Relaxed structures from a DFT study of interstitial H in amorphous In-Ga-Zn oxide (In:Ga:Zn = 2:1:3)

They can include metastable forms and reference structures, such as a clean host or a free molecule. Learned potentials proposed many of the starting structures, and made any amorphous part.

A periodic cell (Ga12In24O90Zn36), relaxed in r2SCAN:
162
Lattice="12.6329 0 0 0 12.6329 0 0 0 12.6329" pbc="T T T"
O 8.394 6.124 0.012
In 6.413 12.056 0.049
In 5.504 2.849 0.062
Ga 8.945 4.396 0.213
Zn 11.014 7.035 0.355
In 1.857 8.36 0.37
O 3.428 2.063 0.534
Ga 0.645 5.033 0.518
Zn 4.217 5.687 0.473
Zn 11.492 9.825 0.478
Zn 10.894 0.211 0.557
Zn 1.496 1.724 0.567
O 8.476 11.318 0.558
O 12.13 1.707 0.718
O 1.602 10.773 0.676
O 2.222 6.064 0.85
O 5.466 7.099 0.827
O 5.588 10.282 0.969
O 12.519 8.286 1.155
Zn 3.571 10.8 1.225
O 6.269 1.111 1.28
O 5.016 4.176 1.675
O 8.08 8.956 1.822
In 8.163 2.048 1.911
O 9.429 3.822 1.887
In 8.296 6.966 1.946
O 11.239 11.168 1.874
O 9.645 0.682 2.022
O 12.611 4.352 2.098
O 2.975 8.926 2.066
O 10.377 6.523 2.228
Ga 9.341 11.498 2.219
Zn 0.586 11.625 2.189
Zn 3.589 2.852 2.346
Zn 4.609 7.928 2.343
Ga 6.678 9.942 2.447
O 1.249 0.845 2.5
Zn 12.405 2.29 2.545
Zn 2.255 5.694 2.841
Zn 11.857 7.717 2.891
Zn 5.532 0.276 2.984
O 7.068 11.64 2.975
O 3.864 11.658 2.998
O 7.207 5.746 3.09
Ga 5.503 5.046 3.224
In 10.875 4.66 3.313
O 4.172 6.339 3.362
Zn 1.633 8.95 3.548
O 2.666 3.998 3.571
O 1.046 7.056 3.594
O 4.449 1.708 3.655
O 5.555 9.103 3.669
O 0.843 10.651 3.833
O 7.617 1.847 3.905
O 11.166 2.544 4.022
O 9.465 11.029 4.013
In 2.712 0.57 4.08
O 11.285 8.633 4.379
In 4.069 10.358 4.66
In 11.504 10.689 4.653
In 7.971 12.366 4.74
O 5.951 4.407 4.906
O 8.027 7.805 4.975
O 1.63 2.035 5.114
O 9.442 4.588 5.051
O 12.009 5.252 5.102
Zn 3.789 6.962 5.15
Zn 5.798 2.225 5.25
In 9.119 2.545 5.193
In 7.7 5.739 5.152
O 2.828 8.706 5.21
Ga 0.764 6.372 5.305
O 6.036 0.111 5.418
Ga 2.581 3.654 5.429
Zn 9.716 8.493 5.433
Zn 6.4 8.577 5.478
In 12.322 1.703 5.602
O 2.463 5.653 5.784
O 3.238 11.953 5.792
O 9.433 0.63 5.919
O 12.275 12.295 5.912
O 4.154 2.927 6.207
O 5.308 7.051 6.298
O 5.267 9.886 6.392
O 10.656 10.015 6.597
O 7.461 2.499 6.668
Zn 5.354 5.029 6.68
O 0.548 7.508 6.715
In 10.779 5.061 6.825
Zn 1.499 11.898 6.798
O 10.093 7.06 6.912
Ga 2.024 8.608 6.923
O 11.505 2.986 6.951
In 5.159 11.877 7.129
O 7.379 5.556 7.226
Zn 11.541 8.42 7.339
O 1.871 3.78 7.361
Zn 10.994 11.785 7.407
O 1.311 10.134 7.482
Zn 8.229 0.793 7.572
O 1.62 0.865 7.816
In 3.265 2.171 7.944
Zn 2.699 5.512 7.923
Zn 8.443 7.125 7.932
In 5.136 8.28 8.116
O 3.088 7.699 8.152
O 7.023 12.011 8.161
In 7.536 3.78 8.349
O 7.203 8.536 8.298
Zn 0.307 3.606 8.366
O 9.597 3.981 8.402
O 4.513 4.61 8.351
O 9.922 0.422 8.521
Zn 10.522 2.226 8.493
O 4.666 0.635 8.629
O 11.916 5.289 8.819
O 12.156 11.718 9.107
O 11.921 8.437 9.27
Zn 0.513 10.002 9.258
O 4.944 10.138 9.268
Zn 0.695 0.689 9.449
O 7.63 1.945 9.428
In 7.265 10.269 9.499
Ga 6.281 0.64 9.643
O 12.174 2.33 9.623
O 2.166 5.697 9.846
O 9.25 6.861 9.801
O 2.829 2.466 9.932
Zn 10.197 5.147 9.876
Ga 5.122 5.149 9.977
O 5.159 7.012 10.037
O 9.316 10.253 9.978
O 6.952 4.858 10.126
In 0.241 6.656 10.083
Zn 10.218 8.576 10.21
Zn 3.121 7.493 10.269
O 1.98 10.818 10.297
In 10.407 11.958 10.294
Ga 3.754 10.42 10.648
In 7.414 6.813 10.832
O 7 11.941 10.754
Zn 2.481 4.063 10.867
O 1.363 8.086 11.029
Zn 8.607 2.153 11.062
In 3.482 0.983 11.191
O 5.502 1.497 11.155
O 7.156 8.827 11.324
O 1.36 0.639 11.438
O 9.973 3.875 11.372
O 10.14 1.049 11.484
In 11.734 2.698 11.591
O 4.392 4.487 11.56
O 3.71 8.88 11.711
Ga 1.014 11.489 11.724
O 11.802 11.328 11.865
O 4.142 11.743 11.932
O 12.084 5.843 11.957
O 1.056 3.564 12.115
O 10.222 8.605 12.212
Zn 5.51 8.668 12.338
Zn 8.546 9.542 12.505
O 7.67 3.025 12.617

A periodic cell (Ga12HIn24O90Zn36, charge -1), relaxed in r2SCAN:
163
Lattice="12.6329 0 0 0 12.6329 0 0 0 12.6329" pbc="T T T"
O 7.669 3.157 0.002
O 8.514 6.19 0.131
Zn 8.534 9.515 0.052
Ga 9.043 4.451 0.243
In 6.419 12.128 0.172
O 3.408 2.103 0.445
Zn 4.165 5.783 0.382
Zn 10.906 7.107 0.448
In 1.79 8.48 0.375
Zn 11.427 9.975 0.448
Zn 1.486 1.751 0.566
Ga 0.688 5.124 0.554
O 8.445 11.351 0.643
O 5.478 7.138 0.715
O 1.613 10.844 0.663
O 2.231 6.194 0.833
Zn 10.743 0.702 0.933
O 12.158 1.993 0.926
O 5.609 10.308 0.979
O 12.447 8.437 1.193
O 6.231 1.21 1.332
Zn 3.562 10.901 1.305
O 4.901 4.242 1.497
O 11.18 11.551 1.616
O 7.984 8.772 1.832
O 9.594 3.785 1.857
In 7.866 2.402 2.025
O 2.998 9.009 2.017
Zn 3.768 2.724 2.247
In 8.215 6.784 2.236
Zn 4.646 8.03 2.235
Zn 0.508 11.68 2.169
O 0.287 4.473 2.263
O 10.414 6.49 2.338
Ga 9.215 11.651 2.328
O 1.45 0.796 2.434
O 9.362 0.915 2.416
Ga 6.712 9.931 2.432
Zn 0.326 2.425 2.829
O 7.085 5.138 2.801
Zn 2.292 5.744 2.832
Zn 11.927 7.746 2.91
O 3.987 11.681 3.05
O 7.298 11.551 3.069
Ga 5.206 4.978 3.21
Zn 5.768 0.179 3.299
In 11.017 4.57 3.327
O 4.208 6.531 3.329
O 3.202 4.149 3.507
Zn 1.747 9.028 3.544
O 1.116 7.115 3.59
O 4.65 1.723 3.664
O 5.614 9.1 3.693
O 0.685 10.585 3.729
O 9.689 10.808 3.874
In 2.851 0.66 4.068
O 11.456 2.385 4.088
O 7.545 2.536 4.06
O 8.113 7.061 4.448
In 9.485 1.79 4.516
O 11.389 8.435 4.562
O 1.587 2.39 4.658
In 7.735 4.87 4.848
In 4.288 10.484 4.807
In 11.532 10.556 4.809
O 9.634 4.156 5.005
O 5.657 4.554 4.998
O 12.06 5.298 5.109
Zn 3.888 7.141 5.129
Zn 9.752 7.76 5.074
Zn 6.828 8.415 5.195
O 2.861 8.831 5.199
In 7.969 11.043 5.222
Zn 5.791 2.448 5.302
Ga 2.711 3.8 5.338
Ga 0.785 6.471 5.306
O 5.924 12.082 5.266
O 2.545 5.741 5.698
O 9.035 0.219 5.767
O 3.104 12.102 5.755
In 0.052 1.773 5.884
O 12.247 12.372 5.883
O 3.99 2.696 6.112
O 5.455 7.385 6.268
In 10.723 4.929 6.732
Zn 5.519 5.481 6.739
O 0.616 7.569 6.745
O 10.738 10.11 6.717
O 4.735 10.057 6.818
Zn 1.438 11.91 6.787
O 7.01 2.347 6.873
O 10.098 6.976 6.862
Ga 2.077 8.729 6.922
O 7.488 5.461 7.039
O 11.619 3.024 7.064
In 5.067 12.05 7.188
O 1.86 3.907 7.341
Zn 11.505 8.423 7.288
Zn 8.154 0.808 7.418
H 7.582 9.2 7.357
Zn 10.992 11.887 7.418
O 1.292 10.196 7.547
O 1.443 1.086 7.572
In 3.217 2.283 7.943
Zn 2.678 5.648 7.875
Zn 8.464 6.95 7.918
O 3.107 7.748 8.138
In 5.122 8.491 8.134
O 4.536 4.756 8.235
O 7.373 8.706 8.183
In 7.474 3.751 8.338
O 6.932 12.117 8.254
Zn 0.321 3.776 8.449
O 9.549 4.011 8.373
O 9.854 0.503 8.484
Zn 10.502 2.282 8.513
O 4.556 0.722 8.711
O 11.876 5.375 8.889
O 12.216 11.937 9.054
O 11.862 8.499 9.248
Zn 0.431 10.116 9.312
Zn 0.72 0.899 9.397
O 7.68 2.042 9.553
O 5.139 10.146 9.551
Ga 6.288 0.787 9.658
O 12.136 2.447 9.678
In 7.284 10.462 9.699
Zn 10.157 5.18 9.844
O 2.127 5.794 9.825
O 9.193 6.92 9.784
O 2.574 2.451 9.887
Ga 5.122 5.312 9.879
O 5.214 7.164 9.948
O 9.337 10.404 9.943
O 6.939 4.974 10.08
In 0.181 6.755 10.134
Zn 3.074 7.599 10.237
Zn 10.192 8.697 10.223
O 2.089 10.967 10.238
In 10.503 12.064 10.324
Ga 3.795 10.503 10.745
Zn 2.457 4.134 10.804
O 7.028 12.186 10.88
O 5.367 1.738 11.002
In 7.468 6.824 11
O 1.322 8.209 11.016
Zn 8.674 2.181 11.146
In 3.428 1.02 11.155
O 7.22 8.882 11.336
O 10 3.917 11.37
O 4.341 4.614 11.417
O 1.274 0.692 11.473
O 11.949 10.956 11.501
O 10.214 1.084 11.653
In 11.792 2.778 11.664
O 3.681 8.916 11.72
Ga 1.045 11.508 11.681
O 4.173 11.851 12.005
O 1.085 3.676 12.119
O 12.071 5.943 12.074
O 10.189 8.662 12.213
Zn 5.513 8.736 12.27
In 5.491 2.997 12.559

A periodic cell (Ga12HIn24O90Zn36, charge -1), relaxed in HSE06:
163
Lattice="12.6329 0 0 0 12.6329 0 0 0 12.6329" pbc="T T T"
O 7.664 3.156 0.008
O 8.5 6.179 0.142
Zn 8.523 9.502 0.059
In 6.42 12.12 0.173
Ga 9.038 4.447 0.255
O 3.406 2.12 0.449
Zn 4.169 5.764 0.389
Zn 10.934 7.119 0.447
In 1.789 8.474 0.382
Zn 11.436 9.977 0.439
Zn 1.48 1.741 0.558
Ga 0.686 5.109 0.561
O 5.444 7.145 0.726
O 1.603 10.844 0.661
O 8.431 11.34 0.652
O 2.228 6.168 0.848
Zn 10.737 0.682 0.899
O 12.149 1.977 0.899
O 5.612 10.313 0.974
O 12.453 8.438 1.197
O 6.237 1.203 1.314
Zn 3.559 10.886 1.303
O 4.928 4.229 1.508
O 11.171 11.548 1.609
O 7.967 8.766 1.838
O 9.578 3.781 1.865
In 7.869 2.379 2.011
O 2.976 9.001 2.016
In 8.238 6.795 2.247
Zn 4.632 8.035 2.248
Zn 0.503 11.676 2.172
Zn 3.78 2.733 2.257
O 0.246 4.448 2.253
O 10.413 6.481 2.329
Ga 9.215 11.65 2.324
O 1.441 0.806 2.437
O 9.361 0.911 2.397
Ga 6.705 9.937 2.43
Zn 0.289 2.411 2.824
O 7.09 5.182 2.812
Zn 2.312 5.758 2.842
Zn 11.925 7.729 2.915
O 7.295 11.55 3.071
O 3.976 11.672 3.052
Ga 5.223 4.991 3.209
Zn 5.753 0.167 3.307
In 11.002 4.568 3.325
O 4.214 6.53 3.344
O 3.199 4.151 3.513
O 1.112 7.111 3.599
Zn 1.74 9.032 3.556
O 4.636 1.711 3.669
O 5.604 9.116 3.689
O 0.662 10.583 3.732
O 9.692 10.833 3.876
O 7.555 2.531 4.033
In 2.844 0.655 4.058
O 11.435 2.378 4.1
In 9.472 1.773 4.493
O 8.122 7.07 4.454
O 11.367 8.452 4.542
O 1.59 2.377 4.675
In 7.742 4.895 4.84
In 4.289 10.497 4.817
In 11.521 10.553 4.809
O 9.624 4.171 4.993
O 5.679 4.557 4.99
O 12.042 5.308 5.102
Zn 3.878 7.143 5.142
Zn 9.747 7.784 5.109
Zn 6.815 8.417 5.189
O 2.866 8.842 5.2
In 7.969 11.039 5.211
Zn 5.797 2.462 5.311
Ga 2.716 3.792 5.34
Ga 0.782 6.458 5.308
O 5.916 12.075 5.271
O 9.013 0.222 5.748
O 2.534 5.731 5.698
O 3.094 12.105 5.731
In 0.05 1.776 5.883
O 12.239 12.385 5.875
O 4.001 2.714 6.129
O 5.45 7.39 6.277
In 10.708 4.921 6.712
Zn 5.54 5.485 6.737
O 0.618 7.576 6.725
O 10.761 10.105 6.718
O 4.727 10.068 6.825
Zn 1.435 11.91 6.76
O 7.034 2.362 6.872
O 10.105 6.965 6.874
Ga 2.074 8.73 6.915
O 7.504 5.457 7.036
O 11.632 3.038 7.054
In 5.097 12.04 7.193
O 1.874 3.895 7.346
Zn 11.518 8.413 7.303
Zn 8.155 0.803 7.412
H 7.58 9.206 7.372
Zn 11.002 11.889 7.411
O 1.296 10.199 7.532
O 1.437 1.081 7.571
In 3.204 2.256 7.932
Zn 2.698 5.633 7.883
Zn 8.468 6.951 7.926
O 3.104 7.759 8.129
In 5.11 8.5 8.135
O 4.556 4.784 8.239
O 7.364 8.709 8.187
In 7.492 3.754 8.332
O 6.941 12.115 8.266
Zn 0.322 3.791 8.443
O 9.559 4.013 8.367
O 9.861 0.513 8.472
Zn 10.527 2.287 8.507
O 4.579 0.729 8.678
O 11.889 5.383 8.908
O 12.208 11.943 9.056
O 11.882 8.495 9.267
Zn 0.435 10.129 9.29
Zn 0.724 0.9 9.4
O 7.663 2.059 9.56
O 5.141 10.142 9.559
Ga 6.283 0.792 9.659
O 12.146 2.452 9.683
In 7.277 10.463 9.707
Zn 10.17 5.176 9.841
O 2.128 5.778 9.822
O 9.21 6.923 9.788
O 2.598 2.435 9.882
Ga 5.13 5.332 9.881
O 5.174 7.178 9.948
O 9.325 10.414 9.951
O 6.951 5.017 10.056
In 0.199 6.744 10.147
Zn 3.083 7.593 10.237
Zn 10.204 8.713 10.228
O 2.081 10.945 10.242
In 10.502 12.065 10.308
Ga 3.793 10.508 10.747
Zn 2.471 4.119 10.805
O 7.002 12.178 10.882
O 5.362 1.737 11.007
In 7.51 6.822 11.008
O 1.343 8.165 11.043
Zn 8.67 2.19 11.147
In 3.433 1.031 11.181
O 7.219 8.858 11.334
O 10.005 3.919 11.386
O 4.363 4.61 11.415
O 1.295 0.679 11.469
O 11.945 10.977 11.5
O 10.208 1.078 11.625
In 11.789 2.781 11.658
O 3.674 8.939 11.731
Ga 1.047 11.502 11.677
O 4.163 11.859 11.997
O 1.076 3.673 12.112
O 12.084 5.942 12.08
O 10.186 8.665 12.22
Zn 5.505 8.72 12.262
In 5.491 2.987 12.562

A periodic cell (Ga12HIn24O90Zn36, charge -1), relaxed in r2SCAN:
163
Lattice="12.6329 0 0 0 12.6329 0 0 0 12.6329" pbc="T T T"
Ga 8.922 4.421 0.074
In 6.428 12.005 0.102
Zn 10.979 7.066 0.341
In 1.832 8.431 0.424
Zn 11.442 9.882 0.389
O 3.472 2.133 0.489
Ga 0.72 5.08 0.538
Zn 4.245 5.717 0.48
Zn 1.507 1.767 0.569
O 8.464 11.338 0.63
O 1.64 10.784 0.67
Zn 10.818 0.595 0.845
O 12.145 1.96 0.899
O 2.273 6.126 0.855
O 5.515 7.093 0.927
O 5.63 10.271 1.073
O 12.466 8.37 1.174
O 6.242 1.083 1.282
Zn 3.592 10.83 1.288
O 11.212 11.452 1.601
O 5.165 4.229 1.651
O 9.416 3.846 1.763
In 7.922 2.245 1.869
In 8.189 6.771 1.941
O 8.092 8.806 1.865
O 2.969 8.981 2.109
Zn 0.548 11.665 2.117
O 0.202 4.447 2.209
O 10.351 6.449 2.189
O 9.44 0.886 2.324
Zn 3.806 2.82 2.311
Ga 9.273 11.617 2.28
O 1.467 0.782 2.377
Zn 4.6 8.007 2.362
Ga 6.756 9.862 2.512
Zn 0.381 2.438 2.815
Zn 2.219 5.712 2.85
Zn 11.776 7.682 2.871
O 7.299 11.524 3.096
O 3.985 11.63 3.054
Zn 5.738 0.14 3.164
In 10.93 4.558 3.226
Ga 5.418 5.147 3.272
O 7.205 5.729 3.389
O 4.125 6.454 3.374
O 2.941 4.07 3.482
Zn 1.596 8.947 3.54
O 4.601 1.643 3.61
O 1.001 7.08 3.577
O 5.577 9.091 3.74
O 0.868 10.686 3.748
O 7.561 2.43 3.898
In 2.829 0.59 4.046
O 11.51 2.365 4.029
O 9.773 11.178 3.967
O 11.24 8.641 4.341
In 9.563 1.784 4.405
O 1.595 2.239 4.683
In 4.038 10.339 4.713
In 11.655 10.671 4.724
O 9.629 4.044 4.917
O 5.53 4.402 4.966
O 11.996 5.224 5.019
In 7.63 4.32 5.089
Zn 3.737 7.011 5.17
O 2.748 8.732 5.23
In 8.013 11.48 5.171
Zn 5.729 2.065 5.312
Ga 2.693 3.701 5.324
Ga 0.684 6.404 5.29
O 6.123 12.551 5.344
Zn 9.71 8.605 5.444
O 8.009 9.418 5.493
Zn 6.376 8.56 5.554
O 2.418 5.665 5.715
O 3.199 12.01 5.77
O 9.184 0.434 5.9
In 0.036 1.77 5.895
O 12.31 12.369 5.901
O 3.978 2.576 6.092
O 5.256 7.222 6.336
O 5.106 9.918 6.522
In 10.642 4.932 6.637
O 10.029 6.96 6.617
O 10.843 10.109 6.611
O 7.181 2.597 6.665
Zn 5.51 5.34 6.73
O 0.449 7.557 6.681
Zn 1.485 11.9 6.81
Ga 1.935 8.615 6.949
O 11.619 3.046 7.036
O 7.487 5.49 6.974
In 5.13 11.916 7.12
O 1.873 3.8 7.311
Zn 11.363 8.358 7.447
Zn 11.007 11.886 7.394
Zn 8.174 0.941 7.509
O 1.459 1.038 7.596
O 1.418 10.19 7.569
Zn 8.536 7.235 7.843
In 3.238 2.213 7.946
Zn 2.67 5.548 7.872
O 3.017 7.669 8.138
O 7.016 12.043 8.148
In 5.029 8.387 8.19
In 7.481 3.834 8.347
O 9.554 3.957 8.32
O 4.511 4.64 8.256
H 9.645 8.742 8.284
Zn 0.313 3.802 8.406
O 9.896 0.483 8.527
Zn 10.555 2.263 8.488
O 4.62 0.654 8.595
O 7.091 8.328 8.628
O 11.873 5.394 8.805
O 12.232 11.905 9.043
O 12.015 8.492 9.313
Zn 0.486 10.123 9.293
Zn 0.737 0.885 9.418
O 7.636 1.968 9.401
O 4.99 10.183 9.374
Ga 6.249 0.691 9.616
In 7.263 10.314 9.561
O 12.178 2.457 9.673
Zn 10.178 5.127 9.784
O 2.096 5.646 9.8
O 9.253 6.798 9.784
O 2.621 2.36 9.899
Ga 5.047 5.185 9.928
O 6.877 4.956 10.041
Zn 10.15 8.66 10.038
In 0.203 6.69 10.126
O 5 7.031 10.079
O 9.248 10.399 10.234
Zn 3.078 7.462 10.325
O 2.085 10.907 10.276
In 10.513 12.013 10.319
In 7.375 6.958 10.653
Ga 3.8 10.44 10.745
Zn 2.457 4.035 10.819
O 6.926 12.038 10.78
O 5.377 1.683 10.97
Zn 8.675 2.099 11.005
O 1.41 8.035 11.097
In 3.45 0.972 11.221
O 9.965 3.844 11.287
O 7.129 8.896 11.406
O 1.314 0.658 11.509
O 4.334 4.524 11.522
O 11.962 10.978 11.532
O 10.208 1.052 11.616
In 11.775 2.772 11.659
Ga 1.063 11.478 11.706
O 3.722 8.933 11.827
O 12.092 5.827 12.022
O 4.191 11.789 12.021
O 1.113 3.599 12.146
O 10.215 8.584 12.124
Zn 5.523 8.658 12.427
O 7.636 3.031 12.503
Zn 8.6 9.55 12.537
In 5.479 2.912 12.585
O 8.277 6.112 12.585

A periodic cell (Ga12HIn24O90Zn36, charge -1), relaxed in HSE06:
163
Lattice="12.6329 0 0 0 12.6329 0 0 0 12.6329" pbc="T T T"
Ga 8.913 4.421 0.081
In 6.417 12.009 0.11
Zn 11.014 7.087 0.363
In 1.83 8.422 0.421
Zn 11.468 9.905 0.419
Zn 1.501 1.77 0.544
O 3.47 2.143 0.483
Ga 0.709 5.067 0.541
Zn 4.227 5.707 0.461
O 1.632 10.788 0.666
O 8.437 11.339 0.652
Zn 10.819 0.601 0.825
O 12.149 1.959 0.861
O 2.26 6.106 0.86
O 5.468 7.092 0.932
O 5.625 10.276 1.065
O 12.487 8.378 1.2
O 6.244 1.081 1.282
Zn 3.584 10.816 1.284
O 5.142 4.22 1.639
O 11.211 11.474 1.612
O 9.414 3.833 1.756
In 7.931 2.229 1.853
In 8.217 6.777 1.935
O 8.071 8.794 1.871
O 2.952 8.969 2.096
Zn 0.559 11.676 2.121
O 0.155 4.431 2.195
O 10.352 6.442 2.192
O 9.445 0.883 2.315
Zn 3.811 2.82 2.329
Ga 9.279 11.621 2.274
O 1.47 0.802 2.375
Zn 4.582 8.004 2.38
Ga 6.747 9.866 2.499
Zn 0.38 2.441 2.825
Zn 2.232 5.716 2.85
Zn 11.79 7.653 2.892
O 7.287 11.518 3.099
O 3.972 11.614 3.058
Zn 5.726 0.135 3.162
In 10.913 4.548 3.222
Ga 5.445 5.163 3.231
O 7.224 5.712 3.346
O 4.126 6.434 3.381
O 2.843 4.027 3.468
Zn 1.604 8.95 3.549
O 4.58 1.623 3.629
O 1.01 7.072 3.596
O 5.578 9.098 3.738
O 0.846 10.684 3.747
O 7.583 2.393 3.872
In 2.815 0.569 4.041
O 11.507 2.352 4.037
O 9.762 11.154 3.952
O 11.231 8.65 4.327
In 9.569 1.762 4.393
O 1.598 2.19 4.728
In 4.066 10.354 4.729
In 11.642 10.673 4.709
O 9.616 4.03 4.89
O 5.511 4.367 4.891
In 7.607 4.255 5.031
O 11.938 5.272 5.02
In 8.004 11.462 5.148
Zn 3.74 6.999 5.18
O 2.777 8.741 5.221
Zn 5.697 2.028 5.343
Ga 2.686 3.679 5.32
Ga 0.688 6.376 5.295
Zn 9.721 8.612 5.448
O 6.105 12.493 5.356
O 8.011 9.419 5.525
Zn 6.376 8.556 5.55
O 2.418 5.64 5.712
O 3.193 12.004 5.76
O 9.176 0.406 5.864
In 0.019 1.769 5.907
O 12.297 12.376 5.891
O 3.977 2.602 6.123
O 5.265 7.212 6.343
O 5.102 9.91 6.538
In 10.565 4.944 6.611
O 10.879 10.095 6.595
O 7.163 2.503 6.665
Zn 5.514 5.307 6.676
O 10.045 6.996 6.674
O 0.507 7.542 6.677
Zn 1.477 11.893 6.782
O 7.464 5.341 6.855
Ga 1.976 8.619 6.94
O 11.599 3.069 7.012
In 5.152 11.89 7.15
O 1.857 3.783 7.316
Zn 11.466 8.372 7.421
Zn 11.016 11.874 7.389
Zn 8.168 0.902 7.492
O 1.401 10.178 7.542
O 1.44 1.017 7.607
In 3.205 2.18 7.939
Zn 2.684 5.521 7.875
Zn 8.756 7.585 7.997
O 3.044 7.691 8.141
O 4.519 4.672 8.242
In 5.052 8.377 8.195
O 7.018 12.026 8.18
In 7.484 3.809 8.293
O 9.551 3.974 8.315
H 9.686 8.98 8.346
Zn 0.281 3.818 8.388
O 9.899 0.487 8.508
Zn 10.555 2.274 8.475
O 4.629 0.65 8.578
O 7.095 8.362 8.66
O 11.874 5.402 8.845
O 12.211 11.892 9.052
O 12.026 8.488 9.32
Zn 0.498 10.126 9.275
Zn 0.722 0.875 9.426
O 7.625 1.98 9.405
O 4.989 10.172 9.38
Ga 6.247 0.699 9.617
In 7.258 10.323 9.603
O 12.169 2.452 9.669
Zn 10.158 5.151 9.776
O 2.101 5.652 9.794
O 2.651 2.356 9.898
Ga 5.075 5.195 9.904
O 9.296 6.861 9.856
O 6.905 4.981 9.979
In 0.214 6.682 10.139
O 5.019 7.035 10.08
Zn 10.218 8.726 10.136
Zn 3.083 7.463 10.307
O 9.228 10.436 10.32
O 2.077 10.883 10.278
In 10.506 12.031 10.317
In 7.386 6.956 10.641
Ga 3.797 10.442 10.743
Zn 2.471 4.034 10.808
O 6.889 12.04 10.794
O 5.378 1.679 10.982
Zn 8.661 2.123 11.005
O 1.415 8.011 11.113
In 3.458 0.981 11.232
O 9.961 3.858 11.295
O 7.126 8.874 11.416
O 1.335 0.647 11.49
O 4.361 4.527 11.496
O 10.195 1.062 11.598
In 11.763 2.784 11.643
O 11.954 11.011 11.55
Ga 1.065 11.475 11.7
O 3.714 8.938 11.819
O 12.099 5.843 12.034
O 4.175 11.793 12.011
O 1.1 3.61 12.123
O 10.228 8.614 12.19
Zn 5.511 8.643 12.424
O 7.623 3.036 12.514
Zn 8.586 9.559 12.54
In 5.47 2.915 12.58
O 8.251 6.1 12.594

A periodic cell (Ga12HIn24O90Zn36, charge -1), relaxed in r2SCAN:
163
Lattice="12.6329 0 0 0 12.6329 0 0 0 12.6329" pbc="T T T"
O 8.489 6.271 0.062
Zn 8.522 9.543 0.12
In 6.41 12.128 0.103
Ga 8.991 4.526 0.188
O 3.398 2.103 0.393
Zn 4.186 5.785 0.38
Zn 10.831 7.114 0.423
In 1.817 8.482 0.362
Zn 1.478 1.751 0.529
Ga 0.657 5.146 0.539
Zn 11.445 9.999 0.479
O 1.676 10.834 0.64
O 8.43 11.388 0.716
O 2.224 6.193 0.82
O 5.479 7.139 0.792
Zn 10.742 0.624 0.944
O 12.155 1.95 0.925
O 5.603 10.354 1.038
O 12.48 8.441 1.186
O 6.278 1.198 1.314
Zn 3.597 10.875 1.311
O 4.849 4.233 1.505
O 11.323 11.556 1.636
O 9.591 3.826 1.789
O 7.949 8.811 1.89
In 7.888 2.464 2.012
O 3.018 8.992 2.04
Zn 0.597 11.708 2.139
Zn 3.638 2.751 2.207
O 0.244 4.469 2.24
In 8.112 6.788 2.18
O 10.37 6.518 2.339
Zn 4.66 8.008 2.305
O 1.512 0.824 2.43
O 9.361 0.939 2.43
Ga 9.028 11.724 2.448
Ga 6.688 9.981 2.515
Zn 0.294 2.39 2.815
O 7.066 5.088 2.779
Zn 2.284 5.741 2.812
Zn 11.916 7.721 2.872
Zn 5.743 0.264 3.145
O 4.012 11.667 3.098
Ga 5.184 4.928 3.224
O 7.227 11.591 3.203
In 10.982 4.569 3.296
O 4.193 6.494 3.358
O 3.137 4.146 3.519
Zn 1.732 8.963 3.521
O 4.581 1.752 3.558
O 1.096 7.089 3.589
O 5.615 9.089 3.747
O 0.853 10.629 3.736
O 9.794 10.823 3.832
O 7.548 2.519 4.045
In 2.88 0.665 4.114
O 11.442 2.345 4.098
O 8.083 7.042 4.41
In 9.461 1.757 4.544
O 11.4 8.47 4.527
O 1.583 2.353 4.677
In 11.666 10.584 4.71
In 7.719 4.838 4.843
In 4.161 10.382 4.761
Zn 9.781 7.656 4.945
O 9.63 4.143 4.984
O 5.642 4.506 5.002
O 12.015 5.305 5.09
Zn 3.88 7.079 5.162
O 2.829 8.774 5.235
Zn 5.807 2.345 5.343
Ga 0.763 6.441 5.305
Zn 6.824 8.421 5.275
H 6.872 0.09 5.448
O 5.904 0.192 5.417
Ga 2.7 3.774 5.352
In 8.591 10.605 5.583
O 2.512 5.726 5.729
O 8.94 0.145 5.763
O 3.192 12.045 5.805
In 0.04 1.775 5.888
O 12.284 12.354 5.867
O 3.984 2.644 6.09
O 5.452 7.331 6.261
O 5.145 10.044 6.562
O 10.617 10.189 6.594
In 10.691 4.933 6.73
O 0.544 7.552 6.731
Zn 5.564 5.436 6.75
O 10.079 7.003 6.803
Zn 1.479 11.912 6.808
O 7.161 2.434 6.85
Ga 2.005 8.67 6.941
O 7.535 5.475 7.004
O 11.626 3.033 7.067
O 1.872 3.865 7.329
Zn 11.429 8.443 7.253
In 5.072 11.97 7.255
Zn 11.054 11.923 7.414
Zn 8.187 0.85 7.456
O 1.24 10.18 7.493
O 1.459 1.066 7.58
Zn 8.437 7.09 7.849
In 3.242 2.267 7.942
Zn 2.698 5.61 7.878
O 3.131 7.775 8.111
In 5.172 8.476 8.089
O 4.547 4.736 8.241
O 6.968 12.116 8.226
Zn 0.33 3.789 8.449
In 7.516 3.797 8.355
O 9.584 4.025 8.394
O 9.891 0.522 8.469
Zn 10.524 2.305 8.537
O 7.238 8.436 8.56
O 4.58 0.711 8.736
O 11.896 5.39 8.856
O 12.222 11.939 9.038
O 11.88 8.531 9.195
Zn 0.446 10.124 9.311
Zn 0.73 0.906 9.41
O 5.04 10.237 9.364
O 7.688 2.045 9.56
In 7.301 10.361 9.595
Ga 6.337 0.741 9.668
O 12.155 2.458 9.696
O 2.116 5.767 9.796
O 9.316 6.944 9.769
O 9.374 10.397 9.848
O 2.612 2.452 9.886
Zn 10.19 5.205 9.855
Ga 5.116 5.301 9.897
O 6.953 5.055 10.029
O 5.09 7.142 10.026
In 0.188 6.769 10.103
Zn 3.104 7.577 10.238
Zn 10.233 8.717 10.239
O 2.086 10.956 10.213
In 10.501 12.055 10.318
Ga 3.803 10.491 10.7
Zn 2.448 4.126 10.816
In 7.463 7.004 10.753
O 7.064 12.077 10.827
O 1.364 8.191 10.992
In 3.462 0.998 11.121
O 5.443 1.633 11.078
Zn 8.673 2.197 11.161
O 1.296 0.677 11.448
O 9.987 3.919 11.361
O 4.346 4.578 11.428
O 7.186 8.97 11.408
O 11.967 10.939 11.48
O 10.203 1.066 11.66
In 11.759 2.771 11.685
O 3.706 8.957 11.744
Ga 1.061 11.497 11.673
O 4.2 11.832 11.962
O 1.055 3.687 12.116
O 12.05 5.982 12.057
O 10.184 8.725 12.234
Zn 5.514 8.741 12.363
In 5.471 2.976 12.581
O 7.642 3.197 12.62
